Simulation summary

Pt2B [P6_3/mmc], antimony replacing platinum (Sb_Pt), 1/16 substitution by DFT-r2SCAN -> cell parameter a 3.018 Å, unit-cell parameter c 10.08 Å, average nearest-neighbor distance at the 3-coordinate dopant site 2.646 Å, relative variation of the volume per atom 3.602 %